Simulation summary

The (010) surface of RhPd5 in Cmmm (17.4 Å film) was studied in HSE06, where its D(E) averaged from about 0.2 eV below to about 0.2 eV above E_F equals 1.034 states/eV per atom. Within rev-vdW-DF2, the (100) surface of Ag8Ga in I4/mmm (8.5 Å film) is found to have a D(E) averaged from about 0.2 eV below to about 0.2 eV above E_F of 0.346 states/eV per atom. Within HSE06, the (110) surface of MnFe3PtNi3 in P4mm (7.3 Å film) is found to have a D(E) averaged from about 0.2 eV below to about 0.2 eV above E_F of 0.246 states/eV per atom, a spin polarisation of the electronic states near the Fermi level of -24.25 % and a largest local spin magnetic moment μ_spin of 4.318 Bohr magnetons. Within HSE06, Y4AsTe3 in I4/mmm is found to have a D(E) averaged from about 0.2 eV below to about 0.2 eV above E_F of 0.364 states/eV per atom.